First-principles data

tetragonal ZnAuIrHf (#119) was studied in r2SCAN, where its nearest-neighbour Hf–Au distance equals 2.82 angstrom, its nearest-neighbour Hf–Ir distance equals 2.82 angstrom and its nearest-neighbour Ir–Zn distance equals 2.82 angstrom.